Computed values

At the r²SCAN level, LiTaO3 (R3c) (LiNbO3-type structure, in shear on (0001) along [1-100], other stresses relaxed) shows a Ta-O bond length (most elongated bond of this type) under a shear strain of 0% of 2.068 Å, a Ta-O bond length (most elongated bond of this type) under a shear strain of 1.4% of 2.089 Å, a Ta-O bond length (most elongated bond of this type) under a shear strain of 3.5% of 2.127 Å, a Ta-O bond length (most elongated bond of this type) under a shear strain of 7% of 2.203 Å, a Ta-O bond length (most elongated bond of this type) under a shear strain of 10.5% of 2.293 Å and a Ta-O bond length (most elongated bond of this type) under a shear strain of 12.2% of 2.348 Å.
At the ωB97M-V/SMD//B3LYP-D4 level, the first intermediate in the aqueous cleavage of the Si-N bond of Si(NH2)3-NHSi(NH2)3 (a cluster model of silicon nitride) by F⁻ (3 further explicit waters, etchant at 1 mol/L, associative path; at this point: adduct) shows a Wiberg bond order between the central Si and the leaving N of 0.72, an intrinsic atomic orbital (IAO) charge on the Si center of 1.73 e, an IAO atomic charge on the departing N atom of -1.19 e and a Wiberg bond order of the new Si–F bond of 0.39.
At the RPBE on r2SCAN geometries level, vacancy-assisted molybdenum migration in Ti₂CN (I4₁/amd, No. 141) (alloy with ordered site occupancy, diffusing atom at a Ti lattice site, forming a pair with a missing Ti atom) (remark: the same calculation in r2SCAN missed its lab check; diffusion in real samples may be far faster) shows a Q with thermal equilibrium vacancies (relative to bulk Ti) of 9.26 eV.
According to LAK on r2SCAN geometries, an O atom (bonded to 5 Zn; 3.43 Å from the defect) at interstitial H (charge -1; as H on metal; nearest metals Ga at 1.6 Å, Zn at 2.0 Å, Zn at 2.8 Å, Zn at 2.9 Å and Zn at 3.1 Å) in amorphous Ga-Zn oxide (Ga:Zn = 1:5) (remark: such values missed their lab check; a learned potential made the glass; usually not the lowest form at this charge; includes a lasting rearrangement of the glass; the sign means little, as η is near 1) has an oxygen-17 quadrupolar coupling C_Q of 1.56 MHz.